[r2SCAN] TiN (titanium mononitride), (111) biaxial strain, ε∥ = +2%, ε⊥ = 0: density of electronic states g(E) within roughly 0.2 eV on either side of the Fermi level = 0.433 states/eV per atom, average electron speed at the Fermi level = 6.892 10⁵ m/s, strain energy = 16.10 meV/atom, average in-plane stress (tensile positive) = 13.05 GPa
[r2SCAN+SOC] Au3BaB2 (P6/mmm): density of electronic states g(E) within roughly 0.2 eV on either side of the Fermi level = 0.356 states/eV per atom
[LDA] PtRu7 (Fmm2): density of electronic states g(E) within roughly 0.2 eV on either side of the Fermi level = 0.828 states/eV per atom
[HSE06] NiRu2Hf3 (P4/mmm), constrained to the Hf3Ru2Ir lattice: density of electronic states g(E) within roughly 0.2 eV on either side of the Fermi level = 0.529 states/eV per atom